Computed values

formula	space group	method	remark	highest-frequency Γ mode without LO–TO splitting [1/cm]
GeSi4Sn	P3m1, #156	PET-OMAD-S (machine-learned potential)	without LO-TO splitting	458